First-principles data

Formula, Symmetry, Case, Method, Remark, Formation energy E_f [eV]
BeCdZn2S4, Cm, "neutral S vacancy (site 5 of 8), 32-atom cell, from the pure elements", r²SCAN, -, 2.82
Ta3MoAsP3, "Amm2, No. 38", "neutral arsenic interstitial (As_i), 24-atom supercell, elemental reference states", r²SCAN, -, 6.94
Sn3Ge2Si3, "P3m1, No. 156", "neutral germanium interstitial (Ge_i), 32-atom supercell, elemental reference states", GGA-PBEsol, doubtful, 2.30
NaCr5Se8, C2/m, "neutral Se interstitial, 28-atom cell, from the pure elements", r²SCAN, -, 1.35